DFT results

We ran TM on BaAg₂Sn₂ (I4/mmm) (ε_biax = +1.5% in the (100) plane, all other strains zero) and found that its calculated energy band gap is 0.00 eV.
We ran r²SCAN on Ti₆NbMo₂Ni₃ (Cmmm) and found that its calculated energy band gap is 0.00 eV.